Calculated properties

Compound; Space group; System; Functional; Remark; Result; observed
HfSi5C6; P3m1; -; GGA-PBE; -; ΔH_f -0.2 eV per atom; -
AsB3O6; C2, monoclinic; -; SevenNet-l3i5 (machine-learned potential); without LO-TO splitting; highest Γ-point phonon frequency 1408 cm⁻¹; -
intermetallic NbMo3; R-3m, rhombohedral; -; PET-OMAD-S (machine-learned potential); -; "elastic modulus C44 97.86 GPa; Poisson's ratio ν_H in the Hill approximation 0.345; isotropic aggregate V_P 5.848 km s⁻¹; speed of sound (shear waves, polycrystal) 2.847 km s⁻¹; Debye characteristic temperature from elastic data 379.4 K"; -
PtGe2; Pnnm; -; RPBE; -; calculated band-gap energy 0.0 eV; band gap 0 eV (metallic, no gap)
LuGaO3; P63/mmc; -; LAK; -; m_e* 0.34 m_e; -
gamma-MoC; P-6m2; at 6 GPa; RPBE; -; cell volume per atom 10 A^3/atom; -
tungsten oxide WO3; Cmcm, orthorhombic; +2.4% [001] uniaxial strain; r²SCAN; -; m_e* 0.34 m_e; unstrained WO3 (P21/c): electron mass 0.9 m_e (298 K, approximate value)
indium gallium yttrium nitride InGa2YN4; P3m1, trigonal; -; GGA-PBEsol; doubtful; static k value 13; -
AsI3; R-3, rhombohedral; -0.8% [1-100] uniaxial strain; rev-vdW-DF2; -; m_e* 0.45 m_e; -
CsLiBi2O6; R32; -; GGA-PBEsol; -; "ρ 7.441 g/cm³; ⟨d_NN⟩ 2.215 Å; cell length a 5.837 Å; c 14.84 Å; average of the 3 shortest interatomic distances from the Cs site 2.794 Å"; -
lutetium zirconium phosphide Lu3ZrP4; Pm-3m, cubic; -; r²SCAN; -; cell volume per atom 20 A^3/atom; -
HfRe2; P63/mmc; -; GGA-PBEsol; -; lowest optical phonon frequency at Γ (imaginary shown as negative) 73.25 cm⁻¹; -